DFT results

Formula; System; Functional; Remark; Result
bilayer of α-In2Se3-type Al2Se3 (fourfold side down) sliding from AbBcA BcCaB to AbBcA CaAbC stacking; stacking sequence read from the bottom up, capital letters denote anions; LDA; "not checked against measurements; rough, as the gap is nearly or fully closed; the LDA lacks long-range dispersion"; interlayer binding energy (in AbBcA BcCaB stacking) 8.97 meV/Å²
4-layer stack of H-MoTe2 in AbA BcB AbA BaB stacking; stacking sequence read from the bottom up, capital letters denote anions; optB86b-vdW; "not checked against measurements; sensitive to the choice of valence shells"; interlayer binding energy per interface 25.30 meV/Å²
AbA/CaC/BcB/CaC/AbA/BcB stacking of 6-layer MoS2; stacking sequence read from the bottom up, capital letters denote anions; r2SCAN+rVV10; not checked against measurements; interlayer binding energy per interface 22.18 meV/Å²
a parallel bilayer of Bi2Se3 sliding from AbCaB CaBcA to AbCaB AbCaB stacking; sites lettered from the bottom, anions in capitals; r2SCAN+rVV10; not checked against measurements; "interlayer binding energy (in AbCaB CaBcA stacking) 18.11 meV/Å²; sliding barrier (out of AbCaB CaBcA stacking) 34.48 meV per unit cell; sliding barrier per area (out of AbCaB CaBcA stacking) 2.338 meV/Å²; sliding barrier (out of AbCaB AbCaB stacking) 14.33 meV per unit cell; peak interlayer shear stress (out of AbCaB CaBcA stacking) 472 MPa"